DFT results

Task: estimate the r²SCAN result for ordered Sn0.5Si0.5O2 (Cmmm).
Answer: minimum optical phonon frequency ω_min at the Γ point (imaginary modes negative) 150.4 1/cm

Q: What does SevenNet-0 (machine-learned potential) give for half-Heusler MgPtSb?
A: The minimum optical phonon frequency ω_min at the Γ point (imaginary modes negative) is 130.6 1/cm.

Q: What does r²SCAN give for AsNbO4 (P-1)?
A: The minimum optical phonon frequency ω_min at the Γ point (imaginary modes negative) is 68.48 1/cm, the orientationally averaged electronic relative permittivity εr,∞ is 4.836 and the direction-averaged n(0) is 2.199.

Task: estimate the PBEsol result for In2LaO6Sc (P-6m2).
Answer: minimum optical phonon frequency ω_min at the Γ point (imaginary modes negative) -257.5 1/cm

Q: What does BLYP give for AlB2-type molybdenum diboride (-3% biaxial strain parallel to (0001))?
A: The minimum optical phonon frequency ω_min at the Γ point (imaginary modes negative) is 261.5 1/cm.

Task: estimate the MACE-MPA-0 (machine-learned potential) result for HfNbO8Sn2 (P-4m2).
Answer: minimum optical phonon frequency ω_min at the Γ point (imaginary modes negative) -55.93 1/cm

Task: estimate the LDA result for AsGaInSb (P3m1) (+4.5% [0001]/[1-100] shear strain).
Answer: minimum optical phonon frequency ω_min at the Γ point (imaginary modes negative) 38.86 1/cm

Q: What does RPBE give for germanium monosulfide (R3m) (remark: doubtful: it relaxed to a cell whose proportions differ from the given one's by over 8%)?
A: The minimum optical phonon frequency ω_min at the Γ point (imaginary modes negative) is 162.4 1/cm.

Task: estimate the MACE-MPA-0 (machine-learned potential) result for O3PbRe (P63mc) (remark: doubtful: it relaxed to a cell whose proportions differ from the given one's by over 8%).
Answer: minimum optical phonon frequency ω_min at the Γ point (imaginary modes negative) -99.44 1/cm

Task: estimate the PET-OMat-S (machine-learned potential) result for CuPtZr2 (P4/mmm).
Answer: minimum optical phonon frequency ω_min at the Γ point (imaginary modes negative) 76.22 1/cm

Q: What does Stillinger-Weber (force field) give for ordered Cd0.75Zn0.25Se (Pm) (4 GPa)?
A: The minimum optical phonon frequency ω_min at the Γ point (imaginary modes negative) is 73.17 1/cm.

Task: estimate the SevenNet-0 (machine-learned potential) result for manganese monoxide (P42/mmc) (remark: not the ground state).
Answer: minimum optical phonon frequency ω_min at the Γ point (imaginary modes negative) 92.44 1/cm

Q: What does GFN1-xTB (tight binding) give for SSe3TiW (P3m1)?
A: The minimum optical phonon frequency ω_min at the Γ point (imaginary modes negative) is 11.72 1/cm.

Task: estimate the PET-OMAD-S (machine-learned potential) result for Cu3Rh (Cmmm) (+0.75% biaxial strain parallel to (001)).
Answer: minimum optical phonon frequency ω_min at the Γ point (imaginary modes negative) 85.44 1/cm

Q: What does SevenNet-l3i5+D3(BJ) (machine-learned potential) give for BCdNaO3 (C2/c)?
A: The minimum optical phonon frequency ω_min at the Γ point (imaginary modes negative) is -119.0 1/cm.

Q: What does MACE-MPA-0 (machine-learned potential) give for ordered GaP0.5Sb0.5 (P3m1)?
A: The minimum optical phonon frequency ω_min at the Γ point (imaginary modes negative) is 62.25 1/cm.

Q: What does PBE give for AlBN2 (P3m1) (-4.5% biaxial strain parallel to (0001))?
A: The minimum optical phonon frequency ω_min at the Γ point (imaginary modes negative) is 139.3 1/cm and the orientationally averaged electronic relative permittivity εr,∞ is 4.858.

Task: estimate the PET-OMAD-S (machine-learned potential) result for NiAs-type PtSb (P63/mmc) (-1% biaxial strain in the (11-20) plane).
Answer: minimum optical phonon frequency ω_min at the Γ point (imaginary modes negative) 46.29 1/cm

Task: estimate the LDA result for 2H-tungsten diselenide (P63/mmc) (-2% biaxial strain parallel to (0001)).
Answer: minimum optical phonon frequency ω_min at the Γ point (imaginary modes negative) 25.48 1/cm

Q: What does MACE-MPA-0 (machine-learned potential) give for CuAl2B6 (R-3m)?
A: The minimum optical phonon frequency ω_min at the Γ point (imaginary modes negative) is 57.04 1/cm.

Task: estimate the PET-OMat-S (machine-learned potential) result for InGaP2 (P3m1).
Answer: minimum optical phonon frequency ω_min at the Γ point (imaginary modes negative) 59.67 1/cm

Q: What does PBE give for CuAu-ordered Ga2AsSb (P-4m2)?
A: The minimum optical phonon frequency ω_min at the Γ point (imaginary modes negative) is 60.97 1/cm.

Task: estimate the MACE-MPA-0 (machine-learned potential) result for Zr2Ta3C5 (R-3m).
Answer: minimum optical phonon frequency ω_min at the Γ point (imaginary modes negative) 83.21 1/cm

Task: estimate the MS2 result for γ-TiAl (P4/mmm).
Answer: minimum optical phonon frequency ω_min at the Γ point (imaginary modes negative) 274.1 1/cm